Relaxed structures from a DFT study of an adatom of Pt on free-standing monolayer 1T-SnS2

They can include metastable forms and reference structures, such as a clean host or a free molecule. Learned potentials proposed many of the starting structures, and made any amorphous part.

A slab (PtS72Sn36, charge -2), relaxed in r2SCAN+rVV10:
109
Lattice="21.931 0 0 -10.9655 18.9928 0 0 0 19" pbc="T T F"
S 2.011 1.158 7.884
S 19.918 1.154 7.892
S 10.96 16.667 7.909
S 5.468 1.057 8.098
S 9.158 1.072 8.082
S 12.776 1.07 8.084
S 16.465 1.054 8.108
S 3.651 4.21 8.09
S 7.305 4.221 8.091
S 10.964 4.202 8.085
S 14.625 4.219 8.089
S 18.278 4.209 8.089
S -0.001 4.265 8.068
S -1.815 7.414 8.061
S 1.816 7.415 8.065
S 5.507 7.402 8.082
S 9.118 7.403 8.091
S 12.81 7.403 8.087
S 16.424 7.399 8.074
S 0.001 10.547 8.065
S 7.314 10.535 8.097
S 14.614 10.534 8.086
S -3.656 10.558 8.069
S 3.658 10.56 8.079
S 10.963 10.565 8.107
S -5.459 13.721 8.079
S -1.837 13.727 8.071
S 1.842 13.728 8.078
S 5.46 13.723 8.096
S 9.145 13.734 8.128
S 12.781 13.729 8.115
S -7.275 16.86 8.089
S -3.642 16.861 8.076
S 0.003 16.884 8.078
S 3.647 16.861 8.089
S 7.276 16.86 8.109
Sn 0.001 0 8.603
Sn -3.658 6.355 9.545
Sn 0 6.367 9.54
Sn -5.483 9.5 9.545
Sn -1.829 9.508 9.534
Sn 1.828 9.508 9.539
Sn -3.649 12.661 9.542
Sn 0 12.666 9.539
Sn -1.82 15.828 9.545
Sn 10.965 0.003 9.551
Sn -1.82 3.221 9.569
Sn 1.82 3.22 9.569
Sn 5.479 3.166 9.566
Sn 9.137 3.17 9.557
Sn 12.792 3.17 9.557
Sn 16.451 3.166 9.567
Sn 7.311 6.332 9.56
Sn 10.965 6.334 9.557
Sn 14.619 6.333 9.554
Sn 3.657 6.354 9.551
Sn 5.482 9.499 9.556
Sn 9.139 9.498 9.572
Sn 12.791 9.498 9.565
Sn -7.294 12.653 9.568
Sn 3.648 12.661 9.555
Sn 7.294 12.652 9.583
Sn 10.965 12.667 9.592
Sn -9.089 15.81 9.594
Sn -5.454 15.813 9.561
Sn 1.82 15.828 9.551
Sn 5.454 15.814 9.579
Sn 9.089 15.811 9.615
Sn -7.27 18.962 9.583
Sn -3.637 18.988 9.558
Sn 3.637 18.989 9.568
Sn 7.271 18.962 9.599
S 3.628 2.102 11.011
S 7.312 2.131 11.028
S 10.965 2.114 11.022
S 14.618 2.135 11.032
S 18.302 2.108 11.016
S -1.822 5.347 11.021
S 1.819 5.345 11.023
S 5.496 5.271 11.026
S 9.12 5.267 11.029
S 12.811 5.269 11.027
S 16.435 5.274 11.022
S 7.307 8.44 11.03
S 14.625 8.442 11.022
S -3.657 8.475 11.012
S -0.002 8.468 11.007
S 3.655 8.474 11.02
S 10.967 8.459 11.036
S -5.453 11.587 11.023
S -1.84 11.6 11.011
S 1.835 11.601 11.017
S 5.451 11.585 11.036
S 12.783 11.595 11.043
S -7.246 14.746 11.046
S -3.632 14.761 11.02
S -0.002 14.787 11.018
S 3.627 14.762 11.033
S 10.97 14.801 11.04
S -5.428 17.905 11.038
S -1.798 17.928 11.023
S 1.795 17.93 11.028
Pt 0.005 0.014 11.094
S -0.001 2.316 11.084
S 9.152 11.594 11.052
S 7.247 14.746 11.064
S -8.967 17.846 11.1
S 5.426 17.908 11.054
S 8.972 17.85 11.116

A slab (PtS72Sn36, charge -2, net moment 2 μB), relaxed in r2SCAN+rVV10:
109
Lattice="21.931 0 0 -10.9655 18.9928 0 0 0 19" pbc="T T F"
S 1.995 1.155 7.905
S 19.934 1.156 7.896
S 10.966 16.691 7.891
S -3.653 10.556 8.034
S -0.006 10.552 8.026
S 3.665 10.556 8.034
S -5.472 13.717 8.049
S -1.832 13.713 8.025
S 1.831 13.719 8.025
S 5.473 13.709 8.045
S -3.653 16.884 8.048
S 0.006 16.896 8.032
S 3.642 16.884 8.045
S 5.472 1.047 8.096
S 9.142 1.066 8.058
S 12.789 1.058 8.055
S 16.457 1.053 8.091
S 3.641 4.221 8.098
S 7.31 4.225 8.075
S 10.959 4.224 8.062
S 14.638 4.225 8.073
S 18.28 4.221 8.094
S 0.007 4.258 8.087
S -1.822 7.396 8.053
S 1.825 7.39 8.053
S 5.493 7.385 8.06
S 9.133 7.382 8.062
S 12.801 7.391 8.063
S 16.438 7.377 8.057
S 7.31 10.551 8.054
S 10.973 10.571 8.071
S 14.608 10.551 8.055
S 9.139 13.727 8.088
S 12.792 13.723 8.089
S -7.277 16.876 8.081
S 7.283 16.872 8.07
Sn 21.927 -0.001 8.616
Sn 10.965 0.002 9.517
Sn 9.14 3.17 9.537
Sn 12.792 3.169 9.536
Sn 7.313 6.334 9.538
Sn 10.965 6.333 9.532
Sn 14.617 6.332 9.536
Sn -3.659 6.353 9.541
Sn 0.002 6.366 9.542
Sn 3.66 6.354 9.544
Sn -5.484 9.498 9.516
Sn -1.829 9.507 9.504
Sn 1.83 9.508 9.505
Sn 5.482 9.499 9.518
Sn 9.139 9.498 9.535
Sn 12.79 9.498 9.534
Sn 7.292 12.65 9.536
Sn -7.295 12.651 9.536
Sn -3.649 12.659 9.502
Sn 0 12.664 9.489
Sn 3.648 12.659 9.501
Sn -5.453 15.815 9.537
Sn -1.818 15.827 9.502
Sn 1.819 15.826 9.501
Sn 5.451 15.812 9.532
Sn -3.634 18.988 9.541
Sn 3.633 18.986 9.537
Sn -1.821 3.221 9.59
Sn 1.821 3.221 9.596
Sn 5.484 3.169 9.564
Sn 16.448 3.166 9.561
Sn 10.964 12.667 9.557
Sn -9.088 15.81 9.583
Sn 9.082 15.807 9.577
Sn -7.267 18.963 9.592
Sn 7.263 18.959 9.58
S 3.633 2.098 11.023
S 7.325 2.111 11.016
S 10.958 2.1 10.999
S 14.618 2.108 11.014
S 18.291 2.096 11.015
S 5.491 5.292 11.017
S 9.134 5.278 11.006
S 12.796 5.286 11.006
S 16.438 5.283 11.014
S -1.834 5.359 11.027
S 1.835 5.356 11.03
S 7.299 8.441 10.999
S 10.971 8.442 11.005
S 14.616 8.44 10.997
S -3.653 8.469 10.991
S -0.007 8.474 10.988
S 3.662 8.468 10.993
S -5.459 11.6 10.988
S -1.828 11.611 10.968
S 1.824 11.618 10.97
S 5.458 11.592 10.988
S 9.136 11.611 11.012
S 12.79 11.603 11.01
S -7.245 14.728 11.021
S 7.248 14.724 11.02
S -3.632 14.751 10.984
S 0.004 14.766 10.969
S 3.618 14.751 10.983
S 10.96 14.795 11.01
S -5.412 17.91 11.026
S -1.802 17.934 10.991
S 1.799 17.93 10.988
S 5.408 17.912 11.022
Pt 0.002 0.004 11.103
S 0.001 2.312 11.109
S -8.965 17.841 11.102
S 8.969 17.843 11.084

A slab (PtS72Sn36, charge -2), relaxed in r2SCAN+rVV10:
109
Lattice="21.931 0 0 -10.9655 18.9928 0 0 0 19" pbc="T T F"
S 1.818 13.716 7.74
S 5.48 13.686 7.737
S 3.624 16.901 7.736
S 7.317 16.889 7.749
S 9.123 1.066 7.802
S 12.786 1.051 7.765
S 16.444 1.073 7.797
S 20.052 1.129 7.82
S 7.306 4.222 7.834
S 10.945 4.237 7.794
S 14.651 4.238 7.805
S -1.816 7.382 7.833
S 1.821 7.363 7.823
S 5.482 7.374 7.801
S 9.138 7.367 7.795
S 12.799 7.394 7.804
S 16.454 7.369 7.812
S -3.64 10.565 7.791
S -0.02 10.557 7.772
S 3.668 10.553 7.754
S 7.301 10.554 7.767
S 10.993 10.575 7.809
S 14.605 10.573 7.815
S -5.484 13.736 7.838
S -1.837 13.704 7.774
S 9.149 13.71 7.801
S 11.001 16.805 7.823
S -3.683 16.894 7.827
S 0.003 16.899 7.755
S 5.444 1.025 7.918
S 1.878 1.087 7.937
S 0.029 4.23 7.942
S 3.608 4.208 7.916
S 18.281 4.233 7.875
S 12.803 13.721 7.88
S -7.29 16.908 7.947
Sn 10.851 18.931 8.981
Sn 10.967 0.004 9.238
Sn 14.597 -0.001 9.231
Sn 1.831 9.506 9.246
Sn 5.484 9.501 9.238
Sn 7.294 12.649 9.235
Sn 0 12.666 9.224
Sn 3.649 12.661 9.206
Sn -1.821 15.832 9.249
Sn 1.821 15.828 9.206
Sn 5.46 15.818 9.202
Sn 7.331 0.003 9.309
Sn 9.142 3.173 9.28
Sn 12.793 3.173 9.257
Sn 16.443 3.174 9.303
Sn 7.315 6.336 9.28
Sn 10.968 6.336 9.266
Sn 14.621 6.337 9.28
Sn -3.658 6.359 9.308
Sn 0.011 6.356 9.343
Sn 3.665 6.353 9.306
Sn -5.479 9.503 9.273
Sn -1.826 9.506 9.262
Sn 9.141 9.498 9.26
Sn 12.795 9.499 9.282
Sn -7.291 12.651 9.313
Sn -3.649 12.664 9.265
Sn 10.967 12.658 9.308
Sn -5.459 15.83 9.349
Sn 9.081 15.79 9.28
Sn 7.246 18.967 9.278
Sn -1.846 3.226 9.443
Sn 5.488 3.172 9.363
Sn -9.098 15.787 9.446
Sn 1.827 3.205 9.479
Sn -7.28 18.979 9.483
S 10.965 2.099 10.724
S 14.619 2.09 10.728
S 9.153 5.288 10.742
S 12.79 5.297 10.737
S 10.98 8.433 10.739
S 14.605 8.435 10.747
S 3.689 8.483 10.731
S 7.297 8.451 10.725
S -1.812 11.618 10.718
S 1.833 11.641 10.694
S 5.469 11.61 10.693
S 9.115 11.621 10.732
S 7.267 14.726 10.712
S 0.03 14.765 10.695
S 3.624 14.758 10.674
S 1.821 17.93 10.692
S 5.417 17.93 10.71
S 9.028 17.879 10.681
S -1.778 17.952 10.733
S 7.376 2.111 10.785
S 18.206 2.058 10.792
S 5.512 5.338 10.784
S 16.433 5.288 10.764
S -1.863 5.407 10.835
S 1.881 5.404 10.838
S -3.645 8.468 10.751
S -0.008 8.486 10.752
S -5.457 11.606 10.754
S 12.793 11.592 10.769
S -7.219 14.682 10.841
S -3.623 14.749 10.757
S 10.882 14.744 10.796
S -5.349 17.927 10.842
S 3.69 2.136 10.898
S -0.01 2.537 11.151
S -8.778 17.722 11.154
Pt 0.74 0.432 11.264
